Computed values

compound, symmetry, system, functional, remark, result
Ta, No. 229, "randomly placed Zn atoms on Ta sites, concentration of 12.0 per 100 host sites", GGA-PBEsol, -, density of states at the Fermi level 1.0 states/(eV atom)
substitutional Rh at a site 1.5 Å below the W(100) surface, -, -, rev-vdW-DF2, this method missed its lab check on pure metals, "energy to replace one tungsten atom with rhodium using the elemental solids as reservoirs 0.84 eV; solute segregation energy (zero at the corresponding site 4.6 Å deep, negative where this site is more stable) 0.16 eV"